DFT results

## GaAs, vacant Ga site, charge -2, spin 1/2, about C3v symmetry, nucleus: Ga with 4 As at 2.45 to 2.46 Å, 4.73 Å from the atom with the most spin, mean of 3 alike
DD-PBE0 on HSE06 geometries results
remark: sensitive to the k-mesh; the isotropic part lacks core polarization
isotropic hyperfine parameter a(⁶⁹Ga): -10.4 MHz
b(⁶⁹Ga) (axial hf term, A∥ = a + 2b): -0.24 MHz

## pristine Si(001)(2×1), band of the umbrella of GeH3 bonded to Si (one mode per cell) at the reacting site after the step GeH4(g) → GeH3* + H* (at the two atoms of one dimer (bare Si and bare Si)), 2.4 nm² per periodic cell
r²SCAN+rVV10 results
remark: not checked against measurements; this method's intensities are noisy on Si and Ge, and weak ones by twofold or more; the product may have lower forms
IR intensity per cell with the field normal to the surface: 91 km/mol

## the gas-phase dissociation Cu(nacnac)(PH3) → Cu(PH3) + nacnac, nacnac: N,N'-dimethyl-2,4-pentanediiminato
ωB97M-V//ωB97X-D3(BJ) results
remark: not checked against measurements
bond dissociation energy at 0 K: 4.13 eV

## the reaction HCHO* → HCO* + H* on Ni(111)
RPBE//rev-vdW-DF2 results
Ea from the adsorbed reactant: 0.35 eV
TS energy vs. gas-phase reactant: 0.12 eV